SOGGA predicts that a neutral Hf vacancy in HfTiNi2Si2 [Pmn21] (24-atom cell) has an average DOS within approximately ±0.4 eV of the Fermi level of 0.684 states/eV per atom.
r2SCAN gives Au1 In3 Zr4 [P4/mmm] a volume per atom of 21.3 Å³/atom.
PBEsol gives a (1 0 0)-oriented surface of Mg1 O6 Rh1 Sr2 [I4/m] (5.5 Å thin film) (remark: not the ground state) a VBM depth below vacuum of 5.74 eV.
r2SCAN+D3(BJ) predicts that Se10 Sn4 Ti1 [C2/m] has a ΔEf of -0.58 eV per atom.
HSE12 predicts that a neutral yttrium vacancy (VY) in Mn1 Si1 Y1 [Pnma] (supercell of 24 atoms) has an average DOS within approximately ±0.4 eV of the Fermi level of 0.369 states/eV per atom, a spin polarization ratio near the Fermi energy of 8.64 %, a M_tot per cell of 0.716 μ_B and a maximum local spin moment of 4.316 μ_B.
r2SCAN gives a (112̄0)-oriented surface of Mn3 N1 [P6̄m2] (5.1 Å thin film) (remark: doubtful) a net magnetic moment μ of 1.25 μ_B/atom.
PET-OMat-S (machine-learned potential) gives Cu1 Pt8 [I4/mmm] a K0 of 229 GPa.
HSE06 predicts that a (1 0 0)-oriented surface of Co1 Ir8 [I4/mmm] (12.1 Å thin film) has an average DOS within approximately ±0.2 eV of the Fermi level of 0.787 states/eV per atom, a spin polarization ratio near the Fermi energy of -0.79 % and a maximum local spin moment of 2.333 μ_B.
r2SCAN+rVV10 gives a sheet of GeBiSbTe4 [Pm] (1 layer) (remark: doubtful) a VBM depth below vacuum of 5.31 eV.
MS-PBEl gives La2AgSi2 [C2/m] an average DOS within approximately ±0.2 eV of the Fermi level of 0.572 states/eV per atom.
PET-MAD-S 1.6 (machine-learned potential) gives a (101̄0)-oriented surface of Al3 In2 Rh1 Y3 [P6̄2m] (6.2 Å thin film) a surface energy per unit area of 1.26 J m-2.
PBEsol gives the (101) surface of ScNi2Cu4 [I4/mmm] (3.7 Å film) a work function of 4.81 eV.
r2SCAN predicts that the (10-10) surface of ZrNi3Zn2 [P-3m1] (3.6 Å film) has a work function of 3.45 eV.
rVV10 gives a (0 0 1)-oriented surface of elemental silicon [C2/m] (hydrogen-terminated film, 12.5 Å thick) a VBM depth below vacuum of 4.58 eV.
r2SCAN gives a neutral chromium vacancy (VCr) in Cr1 Fe1 Ge1 Ru1 [R3m] (supercell of 32 atoms) (remark: doubtful) a M_tot per cell of 1.926 μ_B and a maximum local spin moment of 2.489 μ_B.
r2SCAN+rVV10 predicts that In1 Pd2 S3 [P3̄m1] has an average DOS within approximately ±0.4 eV of the Fermi level of 0.425 states/eV per atom.